Ir on Ga's site in zinc-blende GaP (space group F-43m) was studied in r2SCAN, where its nearest-neighbour distance dNN of Ir (neighbour: P), charge -1 equals 2.28 Å and its off-centre displacement of the Ir atom at charge -1 equals 0.15 Å.